First-principles data

## Sn/Ag(100) (single adatom)
r²SCAN+rVV10 results
shortest adatom–Ag bond length at the saddle point of the hop with the lowest activation energy: 2.63 angstrom
height h at the TS of the most favorable hop, above the top atom of the clean surface: 2.02 angstrom
Bader partial charge at the lowest-barrier hop's transition state: 0.31 e
magnitude of the adatom's Hirshfeld magnetic moment (spin only) at the easiest hop's transition state: 0.00 μB